Within r2SCAN + transition-state theory with a kT/h prefactor, a regular Si-O bond near the interface of SiO2 on Si(001) (0.7 Å into the amorphous SiO2 from interface 1, total charge 0, reaction: among the atoms of Si-O + H2O, a step that breaks O-H and forms Si-O and O-H) (remark: one path at one site in one model; a more direct path may be much lower; the reactants have a lower arrangement; not checked against measurements) is found to have a log10 of the zero-point-corrected forward rate per second (at 125 °C) of 0.4 and a log10 of the zero-point-corrected forward rate per second (at 400 °C) of 5.7.